Calculated properties

DFT (r2SCAN) gives tetragonal intermetallic MnAu6Al (#139) an electronic DOS at the Fermi energy of 0.28 per eV per atom.
DFT (r2SCAN) gives tetragonal intermetallic LaY6In (#123) an electronic DOS at the Fermi energy of 0.72 per eV per atom.
DFT (r2SCAN) predicts that MnRh4Al3 (I4/mmm) has an electronic DOS at the Fermi energy of 0.15 per eV per atom.
DFT (r2SCAN) predicts that hexagonal intermetallic ScAu5 (#189) has an electronic DOS at the Fermi energy of 0.54 per eV per atom.
r2SCAN+rVV10 gives monoclinic La4GaTe2Se (#10) an electronic DOS at the Fermi energy of 0.50 per eV per atom.
DFT (r2SCAN) gives tetragonal lanthanum magnesium aluminum nitride (La2MgAlN) (#123) an electronic DOS at the Fermi energy of 0.26 per eV per atom.
DFT (r2SCAN) gives VNi8B2 (C2/m) an electronic DOS at the Fermi energy of 0.56 per eV per atom.
DFT (r2SCAN) predicts that SrMg2Zn2Ge2 (R-3m) has an electronic DOS at the Fermi energy of 0.20 per eV per atom.
r2SCAN+rVV10 predicts that monoclinic thallium cerium sulfide (TlCe4S8) (#12) has an electronic DOS at the Fermi energy of 0.84 per eV per atom.
DFT (r2SCAN) predicts that Pd4CuAu3 (I4/mmm) has an electronic DOS at the Fermi energy of 0.49 per eV per atom.
DFT (r2SCAN) predicts that Zr4PtAl (I422) has an electronic DOS at the Fermi energy of 0.91 per eV per atom.
DFT (r2SCAN) gives hexagonal intermetallic ZrCu3Zn2 (#194) an electronic DOS at the Fermi energy of 0.46 per eV per atom.
DFT (r2SCAN) gives monoclinic intermetallic Ni3Ru2Pt4 (#12) an electronic DOS at the Fermi energy of 1.11 per eV per atom.
DFT (r2SCAN) gives cubic intermetallic FeRhPdCu (#216) an electronic DOS at the Fermi energy of 0.30 per eV per atom.
DFT (r2SCAN) predicts that hexagonal intermetallic Zr3Cu4Sn2 (#189) has an electronic DOS at the Fermi energy of 0.44 per eV per atom.
DFT (r2SCAN) gives hexagonal intermetallic MgNi2Cu3 (#191) an electronic DOS at the Fermi energy of 0.44 per eV per atom.